Simulation summary

Q: What does rev-vdW-DF2 give for the reaction Zn(N(CH3)2)(C2H5)* → Zn(N(CH3)2)* + C2H5* on Mo(110)?
A: The Zn–C distance in the transition state, breaking bond is 2.17 Å, the imaginary frequency of the transition state (magnitude, rigid slab) is 134 cm-1, the Bader charge on the adsorbate in the transition state (net) is -0.54 e and the zero-point energy correction to the forward activation energy is -0.05 eV.

Task: estimate the rev-vdW-DF2 result for the Langmuir–Hinshelwood step Zn(C$_2$H$_5$)(a) + H(a) → Zn(a) + C$_2$H$_6$(a) on the (111) face of Cu.
Answer: Zn–C distance in the transition state, breaking bond 2.16 Å, TS C···H distance (bond formation) 1.73 Å, imaginary frequency of the transition state (magnitude, rigid slab) 1045 cm-1, Bader charge on the adsorbate in the transition state (net) 0.21 e and zero-point energy correction to the forward activation energy -0.08 eV